Compound & Space group & Case & Functional & Remark & γ_surf [J/m^2] \\
\hline
Zr2PtGe2 & C2/m & (001) face, 17.4-Å-thick slab & SOGGA & doubtful: it includes the strain energy of another functional's geometry & 2.01 \\
Pd2Cu7 & P-31m & (10-10) face, 7.8-Å-thick slab & MEAM (force field) & - & 1.58 \\
antifluorite potassium polonide & - & (111) face, 19.1-Å-thick slab & DFT (r2SCAN) & - & 0.15 \\
KCaAs & P4/nmm & (100) face, 7.6-Å-thick slab & hybrid DFT (HSE06) & - & 0.52 \\
Hf2NiC & Cmcm & (001) face, 5.1-Å-thick slab & DFT (r2SCAN) & - & 2.82 \\
Ti6C2O & P42/mnm & (001) surface, 13.7 Å film & DFT (r2SCAN) & - & 3.27 \\
CuAuSn & I4/mmm & (100) face, 8.2-Å-thick slab & MACE-MPA-0 (machine-learned potential) & - & 0.67 \\
Mg2PtSn & P63/mmc & (0001) surface, 16.9 Å film & hybrid DFT (HSE06) & doubtful: it includes the strain energy of another functional's geometry & 0.97 \\
beta-niobium subcarbide & P-31m & (11-20) face, 10.8-Å-thick slab & hybrid DFT (HSE06) & doubtful: it includes the strain energy of another functional's geometry & 3.51 \\
Zr2PtGe & P2_1/m & (010) face, 7.8-Å-thick slab & MACE-MPA-0 (machine-learned potential) & - & 1.63 \\
triiron boride & Pnma & (010) face, 6.5-Å-thick slab & PBEsol+SOC & - & 3.30 \\
KAg2SbSe4 & I-42m & (100) face, 7.0-Å-thick slab & DFT (r2SCAN) & doubtful: the cells may differ in a second way, such as a distortion that only some of them made, so their differences needn't come from the stated change & 0.15 \\
Pd6Au2Ag & C2/m & (001) face, 7.9-Å-thick slab & EAM (force field) & - & 1.76 \\
IrSb2 & P2_1/c & (001) face, 9.1-Å-thick slab & DFT (r2SCAN) & - & 1.09 \\
Y3Te2Se & I4/mmm & (110) face, 8.9-Å-thick slab & SevenNet-0 (machine-learned potential) & - & 0.31 \\
CoNiCu2 & P3m1 & (11-20) face, 5.0-Å-thick slab & DFT-PBEsol & - & 2.35 \\
NbAu2 & Cmcm & (001) face, 7.2-Å-thick slab & DFT (r2SCAN) & - & 1.17 \\
MgCdZnTe3 & Cm & (010) face, 4.5-Å-thick slab & hybrid DFT (HSE06) & - & 0.23 \\
Mg4Pt2GaSi & P-6m2 & (11-20) face, 6.5-Å-thick slab & MACE-MPA-0 (machine-learned potential) & - & 0.94 \\
WMo4Si3 & I4/mcm & (101) surface, 4.4 Å film & DFT (r2SCAN) & - & 2.32 \\
Nb3CN2 & P-62m & (10-10) surface, 4.4 Å film & DFT-PBEsol & - & 3.00 \\
Nb3Ni5Sb5 & C2 & (100) surface, 4.6 Å film & HISS+SOC & doubtful: it includes the strain energy of another functional's geometry & 1.64 \\
Cd2OTe & I-42d & (110) face, 6.1-Å-thick slab & r²SCAN+rVV10 & - & 0.58 \\
ordered PbS0.2Te0.8 & R-3m & (11-20) face, 4.5-Å-thick slab & DFT-PBEsol & - & 0.26 \\